{"compound": "bare W(110) versus amorphous SiO2 with 4.1 OH per nm²", "system": "initial uptake of MoOCl4 after the inhibitor aniline (100 Pa; a layer with a one-molecule gap in each cell wherever it stays), precursor at 10 Pa", "method": "transition-state theory on r2SCAN+rVV10 (no better than guessing on published processes)", "remark": "this method missed its lab check on sticking probabilities; first steps on ideal surfaces, not a film's selectivity; one patch of a glass that a learned potential made; the slab has a lower form; this approach missed its lab check on selectivity; uptake on W(110) may be too high", "lg of the substrate-to-substrate uptake rate ratio, W(110) divided by SiO2, T = 250 °C": 1.2, "lg of the substrate-to-substrate uptake rate ratio, W(110) divided by SiO2, T = 400 °C": 1.8, "lg of the substrate-to-substrate uptake rate ratio, W(110) divided by SiO2, T = 550 °C": 2.3}